Q: What does r²SCAN+D3(BJ) give for VSnS3Se (Pm)?
A: The D_calc is 4.463 g/cm^3, the mean nearest-neighbor separation is 2.448 Å, the a-axis lattice constant is 5.790 Å, the unit-cell edge length b is 3.497 Å, the cell parameter along the c axis is 6.336 Å and the cell angle beta (conventional cell) is 90.20 deg.

Task: estimate the PBEsol result for NaAuS (Cmcm).
Answer: bulk elastic modulus 22 GPa

Q: What does PET-OMat-S (machine-learned potential) give for Ta2GaC (R3m) (remark: without LO-TO splitting)?
A: The highest optical phonon frequency at Γ is 657 1/cm.

Task: estimate the PBEsol result for Ta2CrMn2V (C2/m) (remark: without LO-TO splitting).
Answer: highest optical phonon frequency at Γ 402 1/cm

Task: estimate the LDA result for Na2MgH4 (I4/mmm) (remark: doubtful).
Answer: hole eff. mass (directional harmonic avg.) 0.929 m0

Task: estimate the PET-OMat-S (machine-learned potential) result for In2BNP2 (Cm).
Answer: enthalpy of formation -0.1 eV per atom

Q: What does HSE06 give for V3NbRu2 (P4/mmm)?
A: The calculated band-gap energy is 0.0 eV.

Q: What does PBEsol give for Zn2CdAl2Se6 (P1)?
A: The bulk elastic modulus is 41 GPa.

Q: What does rev-vdW-DF2 give for Ni2Co3 (R-3m) (remark: doubtful: it includes the strain energy of another functional's geometry)?
A: The enthalpy of formation is 0.0 eV per atom.

Task: estimate the optB88-vdW result for MgZrIrIn (F-43m).
Answer: V/N 18 Å³/atom

Task: estimate the PBEsol result for K2LiF3 (C2/c).
Answer: Debye temperature derived from elastic moduli 355.9 K

Q: What does PET-OMAD-S (machine-learned potential) give for BeGaAlSe4 (I-4) ((001) plane strained biaxially by +1.6%)?
A: The strain-induced change in total energy is 2.324 meV/atom and the mean biaxial stress (tension positive) is 1.039 GPa.